| formula | system | method | remark | harmonic wavenumber [cm^-1] |
|---|---|---|---|---|
| amorphous SiO2 with a surface OH density of 4.1 nm⁻² | gain peak (mostly the O-H stretch of OH bonded to Si; the higher in wavenumber of 2 such) in the infrared difference spectrum (after less before, reacting groups only, field normal to the surface, 20 cm-1 line width) of the step O-H* + O-Ru(C5H5)* → (O)2Ru* + CpH (earlier: RuCp2 binds at O-H and loses Cp as CpH), cell covering 1.5 square nanometres | r2SCAN+rVV10 | such values missed their lab check in r2SCAN+rVV10; one small patch, and a learned potential made the glass; the product may have lower forms | 3863 |